First-principles data

Task: estimate the PBEsol ΔSCF on r²SCAN+rVV10 geometries result for a C atom (in a molecule with no bond to the surface; bonded to 3 H and Ga; C-Ga 1.98 Å; one of 2 alike) of intact adsorbed GaMe3 on OH-terminated amorphous SiO2 (4.1 OH nm⁻²) (adsorbate coverage of 0.69 per nm²) (remark: not checked against measurements; one small patch, and a learned potential made the glass; the surface is metastable, as it has a lower form).
Answer: core-level C 1s binding-energy shift (relative to C bonded to 3 H and Ga in gaseous GaMe3) -0.51 eV

Task: estimate the PBEsol ΔSCF on r²SCAN+rVV10 geometries result for a Cl atom (in AlCl2; bonded to Al, and to Al of the surface) of reacted AlCl3 (split into AlCl2 (on Al and F) and Cl (on Al)) on F-covered AlN(0001) (3 F per 4 topmost Al) (adsorbate coverage of 1.00 per nm²) (remark: not checked against measurements; the slab has an unscreened polarization field; other products may be lower).
Answer: core-level Cl 2p3/2 binding-energy shift (relative to Cl bonded to Al in gaseous AlCl3) -0.13 eV